Crystal	Space group	System	Method	Remark	Result
O6Pt3Zn	Cmmm, No. 65	fluorine substituting for oxygen, site 4j at 0 0.15 0.5	r2SCAN with HSE06 band edges	further charges may be stable	transition level above valence band (0/-1) 0.79 eV; transition level below conduction band (0/-1) 0.43 eV
Cu2MgSnTe4	I-42m, No. 121	tin-on-magnesium antisite	HSE	further charges may be stable	transition level above valence band (+2/+1) 0.20 eV; transition level below conduction band (+2/+1) 0.73 eV; transition level above valence band (+1/0) 0.44 eV; transition level below conduction band (+1/0) 0.49 eV
Ag2CdSSe3Sn	Cm, No. 8	sulfur monovacancy	HSE	further charges may be stable	transition level above valence band (+2/0) 0.18 eV; transition level below conduction band (+2/0) 0.64 eV
O2RbSm	R-3m, No. 166	vanadium substituting for samarium	r2SCAN with HSE06 band edges	further charges may be stable; 4f levels left out	transition level above valence band (+2/+1) 2.69 eV; transition level below conduction band (+2/+1) 2.24 eV; transition level above valence band (+1/0) 3.16 eV; transition level below conduction band (+1/0) 1.77 eV; transition level above valence band (0/-1) 3.74 eV; transition level below conduction band (0/-1) 1.19 eV